First-principles data

| Crystal | Symmetry | Theory | Reciprocal of the direction-averaged inverse hole effective mass [m₀] |
|---|---|---|---|
| MgSb4O8 | P-1 | OFR2 | 1.520 |